Simulation summary

crystal & space group & functional & bulk modulus [GPa] & observed \\
\hline
KF & Fm-3m & GGA-PBEsol & 34 & bulk modulus = 31 GPa (rocksalt, adiabatic) \\